{"compound": "LiAlSe2", "space_group": "Pna21", "method": "DFT (r2SCAN)", "electronic permittivity": 4.55, "ionic permittivity": 2.37, "refractive index": 2.13, "birefringence": 0.039, "reflectance below the gap": 0.131, "electronic polarisability [Å³ per formula unit]": 12.0}
{"compound": "BaMn2F6", "space_group": "P-31m", "method": "hybrid DFT (HSE06)", "electronic permittivity": 2.12, "refractive index": 1.46, "birefringence": 0.014, "reflectance below the gap": 0.035, "electronic polarisability [Å³ per formula unit]": 9.77}
{"compound": "brucite Mg(OH)2", "method": "r2SCAN and r2SCAN+rVV10", "electronic permittivity": 2.53, "ionic permittivity": 4.82, "refractive index": 1.59, "birefringence": 0.004, "reflectance below the gap": 0.052, "electronic polarisability [Å³ per formula unit]": 3.16, "observed": "electronic permittivity 2.5 (brucite, single crystal, along c, square of measured refractive index), refractive index 1.559 (brucite, at 589 nm), size of the birefringence 0.021 (brucite, optically positive)"}
{"compound": "La2Mo2O7", "space_group": "Pnnm", "method": "r2SCAN+U and HSE06", "electronic permittivity": 5.99, "ionic permittivity": 25.3, "refractive index": 2.45, "birefringence": 0.360, "reflectance below the gap": 0.176, "electronic polarisability [Å³ per formula unit]": 22.0}
{"compound": "BaHfSi3O9", "space_group": "P-6c2", "method": "hybrid DFT (HSE06)", "electronic permittivity": 2.73, "refractive index": 1.65, "birefringence": 0.000, "reflectance below the gap": 0.061, "electronic polarisability [Å³ per formula unit]": 17.4}
{"compound": "Nd3ReO7", "space_group": "Cmcm", "method": "r2SCAN and HSE06", "remark": "has imaginary modes", "electronic permittivity": 4.72, "refractive index": 2.17, "birefringence": 0.069, "reflectance below the gap": 0.137, "electronic polarisability [Å³ per formula unit]": 20.4, "highest polar longitudinal frequency [cm-1]": 708}
{"compound": "wurtzite GaP", "space_group": "P63mc", "method": "hybrid DFT (HSE06)", "electronic permittivity": 8.75, "refractive index": 2.96, "birefringence": 0.060, "reflectance below the gap": 0.245, "electronic polarisability [Å³ per formula unit]": 6.97, "observed": "GaP (zincblende, F-43m): electronic permittivity 9.11 (300 K, derived from refractive index data), refractive index 3.45 (298 K)"}
{"compound": "Y2IrO6", "space_group": "P21/c", "method": "hybrid DFT (HSE06)", "electronic permittivity": 5.13, "refractive index": 2.26, "birefringence": 0.068, "reflectance below the gap": 0.150, "electronic polarisability [Å³ per formula unit]": 16.2}
{"compound": "BaRu2Xe5F22", "space_group": "Fmmm", "method": "hybrid DFT (HSE06)", "electronic permittivity": 2.39, "refractive index": 1.55, "birefringence": 0.120, "reflectance below the gap": 0.046, "electronic polarisability [Å³ per formula unit]": 43.1}
{"compound": "Ba2NF", "space_group": "R-3m", "method": "DFT (r2SCAN)", "electronic permittivity": 4.82, "refractive index": 2.19, "birefringence": 0.223, "reflectance below the gap": 0.140, "electronic polarisability [Å³ per formula unit]": 12.3, "highest polar longitudinal frequency [cm-1]": 436}
{"compound": "MoO(PO4)", "space_group": "Cc", "method": "hybrid DFT (HSE06)", "electronic permittivity": 3.61, "refractive index": 1.90, "birefringence": 0.099, "reflectance below the gap": 0.096, "electronic polarisability [Å³ per formula unit]": 9.63}
{"compound": "ThAl4C4", "space_group": "I4/m", "method": "hybrid DFT (HSE06)", "electronic permittivity": 10.6, "refractive index": 3.26, "birefringence": 0.147, "reflectance below the gap": 0.281, "electronic polarisability [Å³ per formula unit]": 20.5}
{"compound": "Sr2Cu2TeSeF2", "space_group": "P4mm", "method": "DFT (r2SCAN)", "electronic permittivity": 5.69, "ionic permittivity": 6.79, "refractive index": 2.39, "birefringence": 0.418, "reflectance below the gap": 0.168, "electronic polarisability [Å³ per formula unit]": 22.6}
{"compound": "BaTiS4", "space_group": "C2/c", "method": "r2SCAN and r2SCAN+rVV10", "electronic permittivity": 5.48, "ionic permittivity": 5.41, "refractive index": 2.34, "birefringence": 0.268, "reflectance below the gap": 0.161, "electronic polarisability [Å³ per formula unit]": 23.5}
{"compound": "BaSrCu2Se2F2", "space_group": "P4mm", "method": "hybrid DFT (HSE06)", "electronic permittivity": 5.02, "refractive index": 2.24, "birefringence": 0.337, "reflectance below the gap": 0.147, "electronic polarisability [Å³ per formula unit]": 21.1}
{"compound": "BaY2ZnO5", "space_group": "Pnma", "method": "DFT (r2SCAN)", "electronic permittivity": 4.20, "ionic permittivity": 15.1, "refractive index": 2.05, "birefringence": 0.021, "reflectance below the gap": 0.118, "electronic polarisability [Å³ per formula unit]": 15.3}